First-principles data

compound	case	method	remark	quadrupole coupling C_Q of ⁷¹Ga [MHz]	field-gradient asymmetry η
amorphous InGaZnO4 of low density (5.24 g/cm³)	Ga atom (bonded to 4 O at 1.82 to 1.86 Å), defect-free, quenched sample 3	r2SCAN meta-GGA	such values missed their lab check; a learned potential made the glass	-15.3	0.75